a slab model of the orthorhombic Pca21 ZrO$_2$ (011) surface (free-standing, 8 cation layers) (biaxially strained by -1.5%, bare surfaces, polar axis [001]) was studied in r2SCAN on r2SCAN+rVV10 geometries (remark: not checked against measurements), where its bulk energy difference ΔE (equally strained parent crystal minus unstrained monoclinic P21/c) equals 72.9 meV per cation.